{"compound": "BiO4Se2Y3", "space_group": "Amm2", "method": "r2SCAN", "volume [Å³ per atom]": 18}
{"compound": "Ga7N2P4As", "space_group": "R3m", "method": "PBEsol", "shear modulus (Hill average) [GPa]": 48.23, "Young's modulus (Hill average) [GPa]": 123.4, "elastic constant C11 [GPa]": 154.6, "elastic constant C12 [GPa]": 63.70, "elastic constant C13 [GPa]": 50.69, "elastic constant C33 [GPa]": 200.0}
{"compound": "Cl6GeK2Zn", "space_group": "R3", "system": "+1.5% biaxial strain in the (10-10) plane", "method": "PET-OMAD-S (machine-learned potential)", "lowest optical phonon at the zone centre (negative if imaginary) [cm⁻¹]": 41.24}
{"compound": "IrPTi", "space_group": "F-43m", "system": "at 2 GPa", "method": "HISS", "remark": "without LO-TO splitting", "top optical phonon [cm⁻¹]": 317}
{"compound": "CaZrN2", "space_group": "R-3m", "method": "PBEsol", "volume [Å³ per atom]": 13}
{"compound": "TlAlPAs", "space_group": "R3m", "method": "LDA", "remark": "doubtful: it includes the strain energy of another functional's geometry", "energy of formation [eV per atom]": -0.1}
{"compound": "BrHITl", "space_group": "Ima2", "method": "r2SCAN", "density [g/cm³]": 5.445, "mean distance to the nearest neighbour [Å]": 2.183, "lattice constant a [Å]": 8.191, "lattice constant b [Å]": 7.813, "lattice constant c [Å]": 7.857, "mean distance from Br to its nearest neighbour [Å]": 1.574}
{"compound": "AgF8LuSr2", "space_group": "I4/mmm", "method": "PBEsol", "elastic constant C33 [GPa]": 143.5, "elastic constant C44 [GPa]": 26.87, "Poisson's ratio (Hill average)": 0.336, "longitudinal speed of sound in a polycrystal [km/s]": 4.558, "transverse speed of sound in a polycrystal [km/s]": 2.264, "elastic Debye temperature [K]": 308.1}
{"compound": "cubic BaF2", "space_group": "Fm-3m", "system": "+0.8% biaxial strain in the (110) plane", "method": "r2SCAN", "lowest optical phonon at the zone centre (negative if imaginary) [cm⁻¹]": 179.2, "mean lattice thermal conductivity at 300 K [W/(m K)]": 7.061, "mean lattice thermal conductivity at 300 K with a single isotope of each element [W/(m K)]": 7.080, "lab value": "unstrained BaF2 (Fm-3m): thermal conductivity 11.7 W/(m K)"}
{"compound": "AuBa2Bi", "space_group": "Fm-3m", "method": "r2SCAN", "density [g/cm³]": 7.776, "mean distance to the nearest neighbour [Å]": 3.614, "lattice constant a [Å]": 8.346, "mean distance from the Bi site to its 8 nearest neighbours [Å]": 3.614}
{"compound": "B2HfRu2", "space_group": "I4/mmm", "method": "MACE-MPA-0 (machine-learned potential)", "bulk modulus [GPa]": 228}
{"compound": "AuCa2Pd", "space_group": "Amm2", "method": "r2SCAN", "resistivity at 300 K [μΩ cm]": 10}